Simulation summary

## antipolar o-Hf<sub>0.5</sub>Zr<sub>0.5</sub>O<sub>2</sub> (Pbca) with Si substituted at 6.25% of the cation sites, in-plane lattice fixed to the polar phase's (111) plane at -1% biaxial strain, most stable orientation of this phase, one Hf<sub>15</sub>Zr<sub>15</sub>Si<sub>2</sub>O<sub>64</sub> special quasirandom structure
r2SCAN+rVV10 results
effective coordination number of Si: 4.7
mean bond length of Si: 1.762 Å
effective coordination number of Hf: 6.8
mean bond length of Hf: 2.129 Å
effective coordination number of Zr: 6.7
mean bond length of Zr: 2.140 Å

## tetragonal HfO<sub>2</sub> in P42/nmc with Si at 6.25% of the cation sites and uncompensated O vacancies at 3.12% of the O sites, relaxed lattice parameters and positions (zero stress), one Hf<sub>30</sub>Si<sub>2</sub>O<sub>62</sub> SQS, no configurational averaging
r2SCAN+rVV10 results
effective coordination number of Si: 4.0
mean bond length of Si: 1.670 Å
effective coordination number of Hf: 6.3
mean bond length of Hf: 2.124 Å
effective coordination number of O: 3.0
mean bond length of O: 2.064 Å

## tetragonal (P42/nmc) HfO2 with Si on 3.12% of the cation sites and uncompensated vacancies on 3.12% of the O sites, stress-free, one quasi-random Hf31SiO62 cell
r2SCAN+rVV10 results
effective coordination number of Si: 4.0
mean bond length of Si: 1.671 Å
effective coordination number of Hf: 6.4
mean bond length of Hf: 2.134 Å
effective coordination number of O: 3.2
mean bond length of O: 2.102 Å

## polar orthorhombic (Pca21) Hf0.5Zr0.5O2 with Si on 6.25% of the cation sites, stress-free, one quasi-random Hf15Zr15Si2O64 cell
r2SCAN+rVV10 results
effective coordination number of Si: 4.9
mean bond length of Si: 1.739 Å
effective coordination number of Hf: 6.3
mean bond length of Hf: 2.115 Å
effective coordination number of Zr: 6.5
mean bond length of Zr: 2.133 Å

## polar orthorhombic (Pca21) HfO2 with Si on 3.12% of the cation sites, stress-free, one quasi-random Hf31SiO64 cell
r2SCAN+rVV10 results
effective coordination number of Si: 5.3
mean bond length of Si: 1.816 Å
effective coordination number of Hf: 6.6
mean bond length of Hf: 2.125 Å
effective coordination number of O: 3.3
mean bond length of O: 2.106 Å

## polar Pca2₁ phase of HfO<sub>2</sub> with 6.25 cat.% Si, (111) film, -2% biaxial strain, one Hf<sub>30</sub>Si<sub>2</sub>O<sub>64</sub> SQS
r2SCAN+rVV10 results
effective coordination number of Si: 5.3
mean bond length of Si: 1.789 Å
effective coordination number of Hf: 6.5
mean bond length of Hf: 2.104 Å
effective coordination number of O: 3.1
mean bond length of O: 2.069 Å

## tetragonal (P42/nmc) ZrO<sub>2</sub> doped with 6.25 at.% Si (cation basis), in-plane lattice fixed to the polar phase's (001) plane at -2% biaxial strain, most stable orientation of this phase, one Zr<sub>30</sub>Si<sub>2</sub>O<sub>64</sub> special quasirandom structure
r2SCAN+rVV10 results
effective coordination number of Si: 4.0
mean bond length of Si: 1.672 Å
effective coordination number of Zr: 6.5
mean bond length of Zr: 2.132 Å
effective coordination number of O: 3.0
mean bond length of O: 2.073 Å

## Si-doped Pbcn Hf<sub>0.5</sub>Zr<sub>0.5</sub>O<sub>2</sub> (3.12 cat.% Si), relaxed lattice parameters and positions (zero stress), one Zr<sub>16</sub>Hf<sub>15</sub>SiO<sub>64</sub> SQS, no configurational averaging
r2SCAN+rVV10 results
effective coordination number of Si: 5.8
mean bond length of Si: 1.834 Å
effective coordination number of Hf: 5.8
mean bond length of Hf: 2.079 Å
effective coordination number of Zr: 5.8
mean bond length of Zr: 2.095 Å